{"compound": "A15 V₃Pt", "method": "AM05", "density of states within about 0.4 eV of the Fermi level [states/eV per atom]": 1.263}